r2SCAN ΔSCF predicts that a Zn atom (with a share of the trapped electrons; neighbours O at 1.98, 2.02 and 2.06 Å; nearest metal In at 2.55 Å; 1.66 Å from the defect) at an O vacancy holding one H (charge -1; as H on metal; the missing O was bonded to 2 In and 2 Zn; nearest metals Zn at 1.7 Å, In at 1.9 Å, Zn at 2.2 Å, In at 2.4 Å and Zn at 3.3 Å) in amorphous multicomponent oxide with In, Ga and Zn cations in a mole ratio of 3:1:1 (remark: not checked against measurements; a learned potential made the glass; it may ionize in a larger cell; metals trap two of the electrons, and in HSE06 such forms are almost never as stable as charge +1; without the cell's charged background, about 0.2 eV higher per unit of positive charge) has a Zn 2p core-level binding energy shift relative to the Zn average in the defect-free film of -0.09 eV.
HSE06 gives interstitial Au in wurtzite GaN [P63mc] (charge 0, spin 1/2, about C1 symmetry, nucleus: N with 4 Ga at 1.93 to 1.98 Å, 3.08 Å from the atom with the most spin) (remark: the sign means little, as η is near 1) a ¹⁴N NQCC of -0.46 MHz and an asymmetry of the EFG tensor of 0.90.
HSE06-D3(BJ)//r2SCAN+rVV10 predicts that the reaction B(CH3)3(g) → B(CH3)2* + CH3* (dissociative adsorption; B(CH3)2 goes to the Ge rest atom and CH3 to the Ge adatom) at an adatom and the nearest rest atom (bare Ge and bare Ge) on clean (111) surface of germanium in its 2×2 adatom reconstruction (A = 1.66 nm² per surface cell) (remark: not checked against measurements) has an adsorption energy before reaction (negative if bound) of -0.54 eV, a reaction energy relative to the separated reactants of -0.78 eV and a best-site reaction energy, separated reactants to product (best of the sites found) of -1.07 eV.
binary-encounter-Bethe (BEB) theory on G0W0 levels//ωB97X-D3(BJ) predicts that gaseous H2NCH2CH2NH2 (name: ethylenediamine) (remark: not checked against measurements) has a Maxwellian EII rate coefficient at kT_e = 2 eV of 3e-16 m³/s, a Maxwellian EII rate coefficient at kT_e = 3 eV of 2.3e-15 m³/s, a Maxwellian EII rate coefficient at kT_e = 5 eV of 1.5e-14 m³/s and a Maxwellian EII rate coefficient at kT_e = 10 eV of 7.7e-14 m³/s.
ωB97M-V/C-PCM//B3LYP-D4 predicts that the aqueous cleavage of the Si-H bond of SiH-H on an edge of a ten-atom cage cut from silicon and capped with H, as on a (100) face (a cluster model of silicon) by water (helped by H3PO4) (microsolvated by 3 additional H2O, c(etchant) = 1 mol/L, direct path without an adduct) (remark: this method missed its lab check) has a Gibbs free energy barrier at 25 °C (largest rise from the reactants or any preceding minimum) of 154.6 kJ/mol and a per-bond log10 TST rate (rate in s⁻¹) for 1 M etchant at T = 25 °C of -14.3.
RPBE ΔSCF on r2SCAN+rVV10 geometries gives a C atom (bonded to 3 H and C; one of 8 alike) of intact adsorbed Hf(OiPr)4 on adsorbate-free Ru (0001) facet (coverage = 0.63/nm2) (remark: its lab check passed, but had no case like this) a C 1s core-level binding energy (CLBE, Fermi-level reference, aligned to one measured peak) of 284.50 eV.
HSE06 predicts that Lu2Au2In [P4/mbm] (remark: not checked against measurements; the lattice has imaginary phonons at 295 K in one or more functionals) has a S$_{F}$, summed over both spins of 18.7 Å⁻², a Fermi velocity averaged over the Fermi surface of 7.09 ×10⁵ m/s and a N(E$_{F}$) of 0.421 states/(eV atom).
HSE06 gives interstitial O near the interface of SiO2 on the polar faces of Al0.25Ga0.75N (0.3 Å into the amorphous SiO2 from interface 2, the N face, (000-1), of Al0.25Ga0.75N against SiO2, bonded to 1 Ga + 1 O + 1 Si at charge +2, bonded to 1 Ga + 1 Si at charge -2) (remark: one site in one model; the defect moves or rebonds away from this site; not converged with the cell's size; an unsure charge correction; its depth differs with its charge; this method missed its lab check) a defect transition level (0/-2) above E$_{V}$ of Al$_{0.25}$Ga$_{0.75}$N of 2.09 eV, an E$_{c}$ − E(0/-2), Al$_{0.25}$Ga$_{0.75}$N of 1.63 eV, an E$_{t}$ − E$_{v}$ (0/-2), a-SiO$_{2}$ of 2.94 eV and a separation between the amorphous SiO$_{2}$ conduction-band edge and the 0/-2 trap level, E$_{C}$ − E$_{t}$ of 4.53 eV.
HSE06 gives P42/nmc-phase Hf$_{0.25}$Zr$_{0.75}$O$_{2}$ whose cation sites are 3.12% Mg and whose O sites are 1.56% vacant, the vacancies compensating the dopant (zero pressure, one Zr$_{24}$Hf$_{7}$MgO$_{63}$ SQS) (remark: not checked against measurements) a mean electronic dielectric constant of 4.61.
PBEsol (partly with r2SCAN force constants) + T-matrix predicts that copper at an interstitial site (Cu$_{i}$) in diamond (C) (charge state +1) (remark: not checked against measurements; from a small supercell, whose images affect the defect strongly; rough, as a distortion around the defect is nearly unstable) has a frequency of the lowest phonon-scattering resonance, sharp or broad, determined from scattering phase shifts of 1.8 THz.
HSE06 predicts that Pt on Zr's site in monoclinic ZrO2 [P21/c] (net spin 1 μB at charge -3 and 0 μB at charge -4, in a metastable form at charge -4) (remark: one charge is never the lowest (negative U); it has rearranged away from the named sites; such energies were too low in their lab check) has an E$_{opt}$ (vertical), electron photoionization to the conduction band from charge -4 of 2.20 eV.
rev-vdW-DF2 gives MoOCl$_{4}$(a) → MoCl$_{4}$(a) + O(a) on Si-terminated Mo$_{3}$Si(110) predosed to a coverage of 5.2 I atoms/nm² (in-plane cell area 1.35 nm²) (remark: this method missed its lab check on clean surfaces' barriers; the layer rearranges into a higher form than its reference, and a lower one may exist; it binds differently on the clean surface) a ΔE$_{a}$,app (covered − clean), with gas-phase reference states of 2.00 eV.
r2SCAN+rVV10//rev-vdW-DF2 gives the reaction Hf(CH3O)(MeCp)2(CH3)(g) + SiH3CH3(g) → HfSi(s) + 2 cyclo[C(CH2)CHCHCHCH](g) + HCHO(g) + 2 H2(g) + 2 CH4(g) (remark: this method missed its lab check, putting depositions too far uphill) a ΔE$_{rxn}$ (electronic) of 5.29 eV, a reaction free energy at 200 °C with each gas at 1 bar of 1.69 eV, a reaction free energy at 300 °C with each gas at 1 bar of 1.04 eV and a reaction free energy at 400 °C with each gas at 1 bar of 0.38 eV.
optB86b-vdW on r2SCAN geometries predicts that Cu dissolved in Ni$_{3}$Si [Pm-3m, No. 221] (chemical-potential range limited by precipitation of the pure elements or by vacancies forming spontaneously, without other compounds as competing phases) (remark: the same calculation in r2SCAN missed its lab check; this route is in doubt) has an equilibrium activation energy Q for diffusion via Ni vacancies in the Ni-rich limit, measured from its lowest-energy site of 2.48 eV and an activation energy for Ni-vacancy-mediated diffusion at equilibrium under Si-rich conditions, referenced to the most stable site of 1.87 eV.
PBE0-D3(BJ)//ωB97X-D3(BJ) predicts that the gas-phase protolysis Mo(CH3O)Cl4 + CH3OH → Mo(CH3O)2Cl3 + HCl (remark: the same calculation in ωB97M-V missed its lab check on activation energies) has a Δ‡H at 298 K (doublet PES, referenced to separated reactants) of -16.9 kJ/mol.
TASK on r2SCAN geometries gives Sn-doped AlN (P63mc, 2.78% of Al sites substituted, 1.3×10²¹ cm⁻³) (periodic dopants in the neutral charge state, lattice vectors of the r2SCAN-relaxed undoped host, spin-orbit effects omitted) (remark: not checked against measurements) a VBM shift upon doping, with host-core alignment of -0.006 eV, a Bloch character retained by the valence band edge of 91 %, a tin character of the valence band edge of 1.2 % and an energy of the minority-spin valence band edge relative to the majority-spin edge of 0.051 eV.
RPBE//rev-vdW-DF2 gives cleavage of Al(CH$_{3}$)$_{2}$Cl* into Al(CH$_{3}$)$_{2}$* and Cl* on CoAl(110) with Al/Co termination and 6.6 preadsorbed Cl per nm² (in-plane cell area 0.91 nm²) (remark: an adsorbed state may be short-lived; the program warned about an electronic state; the layer rearranges into a higher form than its reference, and a lower one may exist; no saddle, and the path may rise further; the reactant is unbound in this method, so this means little) a barrier along the proposed path, relative to the adsorbed reactant of 0.49 eV.
HSE06 gives the nitrogen-tantalum pair (NO–TaHf) in monoclinic HfO$_{2}$ [P2$_{1}$/c, No. 14] (O site, CN = 3 (Hf), d$_{avg}$ = 2.08 Å, M = 1 μB (q = +3), 0 μB (q = +2), metastable at q = +3) (remark: one charge is never the lowest (negative U); the pair isn't bound at some charges) a configuration-coordinate difference ΔQ between the q = +3 and q = +2 equilibrium geometries of 2.71 amu^½ Å and a largest atom displacement on changing charge state, +3/+2 of 0.15 angstrom.
binary-encounter-Bethe (BEB) theory on G0W0 levels//ωB97X-D3(BJ) gives gaseous PH2(CF3) (name: (trifluoromethyl)phosphine) (remark: not checked against measurements) an electron energy at the ionization cross section maximum of 95 eV.
r2SCAN+rVV10 predicts that the reaction Ta-N-H* + TiCl4 → Ta-N-TiCl3* + HCl (next cycle's ligand exchange; following N-H* + TaCl5 → N-TaCl4* + HCl and then N-TaCl4* + NH3 → N-TaCl3(NH2)* + HCl and then N-TaCl3(NH2)* + NH3 → N-TaCl2(NH2)2* + HCl and then N-TaCl2(NH2)2* + NH3 → N-TaCl(NH2)3* + HCl and then N-TaCl(NH2)3* + NH3 → N-Ta(NH2)4* + HCl; the grafted Ta is bonded to one NH of the surface) on β-phase Si$_{3}$N$_{4}$(0001) at coverages of 6.0 NH$_{2}$ nm⁻² and 6.0 NH nm⁻² (in-plane supercell area of 1.50 nm²) (remark: the saddle covers only a later part of the step) has a zero-point correction to the activation barrier (from the start of the path) of -0.20 eV and a zero-point energy correction to the transition-state energy relative to the separated reactants of -0.10 eV.
r2SCAN on PBEsol geometries gives Ta-site Cr impurity at the mixed dislocation (b = 1/2⟨111⟩, character angle 71°) in Ta [Im-3m, No. 229] (dislocation with b = 1/2⟨111⟩ lying along ⟨111⟩ in the (110) slip plane, defect–image distance 8.5 Å along the line) (remark: this method missed its lab check) a binding energy to the dislocation (positive = attractive) of 0.67 eV.
rev-vdW-DF2 predicts that CH$_{2}$ on rhodium(111) with a Me-amd precoverage of 2.5 per nm² (1.57 nm² cell, Me-amd: N,N'-dimethylacetamidinate) (remark: this method missed its lab check on clean surfaces) has a formation energy w.r.t. CH$_{4}$(g) + H$_{2}$(g) of 0.75 eV.
LAK on r2SCAN geometries predicts that an O atom (bonded to 1 Ga and 2 Zn; 3.93 Å from the defect) at interstitial H (charge -1; as H on metal; nearest metals Ga at 1.6 Å, Zn at 2.1 Å, Zn at 2.8 Å, Ga at 2.9 Å and Zn at 3.5 Å) in amorphous Ga-Zn oxide (Ga:Zn = 2:1) (remark: such values missed their lab check; a learned potential made the glass; usually not the lowest form at this charge; includes a lasting rearrangement of the glass) has a ¹⁷O quadrupolar coupling constant C_Q of 5.12 MHz.
r2SCAN+rVV10 predicts that a shorted capacitor of polar (Pca21) HfO2 (001) between CoAl(110) electrodes (8 cation planes thick, CsCl-type CoAl strained to fit the film, abrupt single-domain model, polarization counted from cubic fluorite) (remark: not checked against measurements; the electrode is strained by up to 7.3%) has an E$_{⊥}$ in the film (normal to the film plane, negative if opposing P) of 7.3 MV/cm.
HSE06 gives a platinum-on-aluminum substitution (PtAl) in YAl$_{3}$N$_{4}$ [Cm, No. 8] (ordered compound, not a random alloy, Wyckoff site 2a, 4 × N at d$_{avg}$ = 1.95 Å, Δμ$_{i}$ = 0 for every element i (relative to the pure element)) (remark: a hybrid suits this metal reservoir poorly; not checked against measurements) a defect formation energy at the valence band maximum (q = -1) of 7.79 eV, a defect formation energy at the valence band maximum (q = -2) of 10.38 eV and a defect formation energy at the valence band maximum (q = -3) of 13.07 eV.
RPBE predicts that a single Co adatom on the Mg(0001) surface (remark: the same calculation in r2SCAN+rVV10 missed its lab check on barriers) has a lowest-barrier direction's hop activation energy of 0.041 eV.
r2SCAN gives a rhodium-on-hafnium substitution (RhHf) in ordered Hf$_{0.5}$Zr$_{0.5}$O$_{2}$ [Pc, No. 7] (overall spin moment 1 μB when the defect charge is 0, 0 μB when it is -1) (remark: such values missed their lab check) a reorganisation energy λ for q = 0, starting at the q = -1 equilibrium geometry of 0.80 eV, a dimensionless Huang–Rhys coupling constant S for the defect relaxing in charge state 0 from its charge -1 geometry of 16, an effective phonon energy at charge 0, 0/-1 configuration coordinate of 40 meV, a reorganisation energy λ for q = -1, starting at the q = 0 equilibrium geometry of 0.84 eV, a dimensionless Huang–Rhys coupling constant S for the defect relaxing in charge state -1 from its charge 0 geometry of 18 and an effective phonon energy at charge -1, 0/-1 configuration coordinate of 38 meV.
r2SCAN on r2SCAN+rVV10 geometries gives a surface Ru atom (bonded to 6 Al and 4 Ru, and to 3 C of the adsorbate; 0.4 Å above the adsorbate-free surface's top heavy atom) beside intact adsorbed (2,4-dimethylpentadienyl)(ethylcyclopentadienyl)ruthenium on clean (110)-oriented RuAl surface (coverage = 1.00/nm2) (remark: partly dissociated, with a bond stretched by over 18%) a Q$_{Bader}$ of Ru (ground state) of -1.07 e and a q$_{Bader}$(Ru) with the core hole (hole charge included) of -1.06 e.
r2SCAN+rVV10 predicts that the reaction H2(g) + CH3* → H* + CH4(g) (exchange with a surface group; the molecule's H atom bonds to the surface group's C atom, and the rest of the molecule stays on the surface) at a surface In atom on otherwise unpassivated InP(110) surface (H* on an P next to the site, 1.47 nm² cell) has a Bader charge of the reacting In atom at the transition state of 1.04 e and a Bader charge of the reacting C atom at the transition state of -0.41 e.
PBE0-D3(BJ)/SMD//B3LYP-D4 predicts that B–N bond cleavage in B(NH$_{2}$)(OH)–NHB(NH$_{2}$)$_{2}$ (cluster model of BN) by aqueous HF (associative attack at 1 molar etchant, with 3 more water molecules included explicitly) (remark: this method missed its lab check; probably overstates the barrier, as another protonated group would leave first) has a Gibbs free energy barrier at 25 °C (largest rise from the reactants or any preceding minimum) of 39.4 kJ/mol and a per-bond log10 TST rate (rate in s⁻¹) for 1 M etchant at T = 25 °C of 5.9.
r2SCAN+rVV10 gives SiH3(NMe2) adsorbed on AlN(0001), with OH on three in four of the top Al atoms and H2O on the rest (1.00 intact molecules per nm²) (remark: not checked against measurements; the slab has an unscreened polarization field; the surface is metastable, as it has a lower form; at best metastable, as a reacted form is lower in r2SCAN+rVV10) an electronic adsorption energy ΔE$_{ads}$, exothermic negative of -0.59 eV.
ωB97M-V/SMD//B3LYP-D4 gives aqueous Hf-O scission with the HF/H$_{3}$O⁺ pair as the etchant (HfF$_{3}$-OHf(OH)$_{3}$ cluster for HfO$_{2}$) (reactants plus 3 explicit H2O, preformed etchant complex conc. 1 M, incoming group attaches to the metal first) (remark: this method missed its lab check; the change with temperature is unreliable; the metal has fewer neighbors than in many solids, so may react far more easily than its film; the metal may hold too few waters; ωB97M-V's barriers on metals are below measured ones; forms with a further bridge, which can be much lower, were left out) a Gibbs free energy barrier at 80 °C (largest rise from the reactants or any preceding minimum) of 44.1 kJ/mol and a log10 k (Eyring, per bond, k in s⁻¹, 80 °C, 1 M preassociated etchant) of 6.3.